Computed values

bilayer of H-MoSTe (Te-Mo-S from the bottom) on WSe2 in AbA BcB stacking, sites lettered from the bottom, anions in capitals, strained to a common lattice by HSE06 on r²SCAN+rVV10 geometries (remark: not checked against measurements) -> computed E_gap 1.2 eV